(010)-oriented Cd2O3Zn surface (Imm2), Cd-terminated, with O beneath
functional: r²SCAN
height of occupied surface states above the valence-band maximum (VBM): 0.19 eV
mean in-plane tensile surface stress: -0.3 N/m

DyP (Fm-3m), (110) surface, ending in DyP over DyP
functional: r²SCAN
E_vac − EF: 3.85 eV

lithium triniobate (Cmcm), Li_i, at the defect's most favorable μ limit
functional: r²SCAN with HSE06 band edges
remark: further charges may be stable
formation energy (charge +1, Fermi level at VBM): -3.30 eV

(2-1-15)-oriented GeInS3 surface (P-31m), terminated by 0.5 S (out of GeInS3), with Ge0.5S1.5 (out of GeInS3), InGe0.5S1.5 (out of GeInS3), InGeS2.5 (out of GeInS3) and GeInS3 beneath
functional: r²SCAN+rVV10
outward displacement of the outermost S atoms relative to the slab centre: 0.95 Å

(01-1)-oriented BOS surface (P1), terminated by 2 S, with 2 B beneath, from the bulk band edges
functional: HSE
ionization potential: 6.12 eV

CuTi2O2(PO4)2 (P21/c), (10-1) surface, ending in TiO2 over O
functional: r²SCAN
outward displacement of the outermost Ti atoms relative to the slab centre: -0.72 Å

(11-2)-oriented La6S2Se3Si surface (C2/m), La6S2Se3Si-terminated, with La6S2Se3Si beneath
functional: r²SCAN+rVV10
outward displacement of the outermost Se atoms relative to the slab centre: 0.11 Å
outward displacement of the outermost S atoms relative to the slab centre: 0.00 Å
outward displacement of the outermost Si atoms relative to the slab centre: 0.08 Å

BCoMgO4 (Pnma), Si_B
functional: r²SCAN with HSE06 band edges
zero-phonon line for hole capture in charge state 0: 3.18 eV
lattice reorganization energy λ (h⁺ capture, initial q = 0): 0.54 eV
average vibrational quantum for hole capture by a center of charge 0: 79 meV
Huang–Rhys factor (lower bound) for hole capture in the 0 charge state: 6.8
classical NMP hole-capture barrier (initial charge state 0): 3.22 eV
Eem (radiative h⁺ capture, initial charge 0): 2.64 eV

(101)-oriented AlGaMn surface (P4_2/mmc), terminated by a half layer of Mn, with 2 Al beneath
functional: r²SCAN
E_vac − EF: 4.16 eV

(0001)-oriented HfPRu surface (P-62m), Hf3P-terminated, with Ru3P2 beneath and, on the other side, Ru3P2-terminated, with Hf3P beneath
functional: r²SCAN
average surface energy: 2.49 J m-2
mean tensile surface stress averaged over in-plane directions: 0.9 N/m

(001)-oriented CuAu-ordered AlAs2Ga surface, terminated by a half layer of Ga, with As beneath
functional: r²SCAN
surface formation energy: 0.95 J m-2

BiPSr2Zn (P2_1/m), V_Zn, at the defect's most favorable μ limit
functional: r²SCAN+rVV10 with HSE06 band edges
formation energy (charge +2, Fermi level at VBM): 1.95 eV
formation energy (charge +1, Fermi level at VBM): 1.80 eV
formation energy (charge 0, Fermi level at VBM): 1.56 eV
formation energy (charge -1, Fermi level at VBM): 1.68 eV
formation energy (charge -2, Fermi level at VBM): 1.98 eV

AlCaO5Ta (C2/c)
functional: r²SCAN with HSE06 band edges
p-type doping limit above the VBM: 1.81 eV
EC − EF at the n-type dopability limit: 0.67 eV

MnPSe4 (C2/m)
functional: r²SCAN+rVV10
computed bandgap in the monolayer limit: 0.00 eV

Cu3Sn (Cmcm), (010) surface, ending in Sn over Cu, 2 Cu, 2 Cu, Cu, Sn, Sn and Cu
functional: r²SCAN
E_vac − EF: 4.58 eV

SSiTe (P2_1/c)
functional: HSE
computed bandgap in the monolayer limit: 2.90 eV

Ca2HfO6Zr (P2_1/c), H_i
functional: r²SCAN with HSE06 band edges
remark: further charges may be stable
E(+1/-1) - E_VBM: 4.31 eV
E_CBM - E(+1/-1): 1.55 eV

B3HoLi6O9 (P2_1/c), Be_B, site multiplicity 4, Wyckoff letter e, coordinates 0.41 0.64 0.34
functional: r²SCAN with HSE06 band edges
no. of unpaired electrons for defect charge +1: 0.00
no. of unpaired electrons for defect charge 0: 1
no. of unpaired electrons for defect charge -1: 0.00

(100)-oriented melilite-type MnO7Si2Sr2 surface, O-terminated, with Sr beneath
functional: r²SCAN+U
unoccupied surface-state depth (Ec − Ess): 0.45 eV
mean in-plane tensile surface stress: 0.8 N/m

rutile stannic oxide, migration of the bromine interstitial, -1 charge state
functional: r²SCAN
remark: In r2SCAN a form with the displaced host atom further from the guest, or the host further rearranged, lies up to 0.5 eV below the lowest compact form
Em along [0 0 1]: 0.11 eV
3D migration energy Em (upper bound): 0.48 eV

Na4Fe2O5 (P21/c), (001) surface, ending in 2 Na over 2 O
functional: r²SCAN+U
surface formation energy: 0.58 J m-2

CaY2Te2Se2 (P2/m), (001) surface, ending in half a plane of Ca over Te
functional: r²SCAN+rVV10
surface formation energy: 0.59 J m-2

(100)-oriented strontium oxyorthosilicate surface (I4/mcm), Sr-terminated, with 2 O beneath
functional: r²SCAN
remark: The ionisation energy lies outside the usual range, so it may be wrong
surface formation energy: 1.11 J m-2

strontium orthogermanate (Fddd), H_i, at the defect's most favorable μ limit
functional: r²SCAN with HSE06 band edges
remark: further charges may be stable
formation energy (charge +1, Fermi level at VBM): -1.95 eV
formation energy (charge -1, Fermi level at VBM): 6.02 eV

(010)-oriented BaPd2S4 surface (P2_1/m), terminated by a half layer of PdS2, with BaPdS2 beneath, from the bulk band edges
functional: HSE
ionization potential: 6.27 eV

(10-11)-oriented AlSb3Zr5 surface (P6_3/mcm), Zr-terminated, with Al beneath and, on the other side, Sb-terminated, with Zr beneath
functional: r²SCAN
average surface energy: 1.52 J m-2
mean tensile surface stress averaged over in-plane directions: 1.3 N/m

copper hydroxide fluoride (P2_1/c)
functional: r²SCAN+rVV10
energy of exfoliation: 59.9 meV Å⁻²
E_exfol/atom: 125 meV/atom
monolayer IP: 5.49 eV
monolayer electron affinity: 4.20 eV

ZnRhF6 (R-3), (0001) surface, ending in 3 F over Rh
functional: r²SCAN
E_vac − EF: 8.92 eV

(01-1)-oriented zinc pyrovanadate surface (P-1), O-terminated, with 2 O beneath, from the bulk band edges
functional: HSE
ionization potential: 8.20 eV

(001)-oriented GaPt2SbTi2 surface (I-42d), terminated by 2 Pt, with Ti2GaSb beneath, from the bulk band edges
functional: HSE
ionization potential: 5.20 eV

(11-1)-oriented K4S14Ti3 surface (C2/c), K-terminated, with S beneath
functional: r²SCAN
mean in-plane tensile surface stress: 0.1 N/m

monoclinic hafnium dioxide (P2_1/c), V_Hf–Sn_Hf
functional: HSE
remark: the host may rearrange around Sn_Hf–v_Hf(-2); Sn_Hf–v_Hf can rearrange into a lower defect
metastable E(-2/-3) - E_VBM: 2.34 eV
metastable E_CBM - E(-2/-3): 3.34 eV